Within r2SCAN meta-GGA, MoW₂Ta (F4̄3m) is found to have a density of states within about 0.4 eV of the Fermi energy of 0.433 states/eV per atom. Within r²SCAN+D3(BJ)-ATM, alpha-trisilicon tetranitride (P31c) is found to have a formation enthalpy of -1.3 eV atom⁻¹. Experiment gives it a formation enthalpy of -828.9 kJ/mol (α).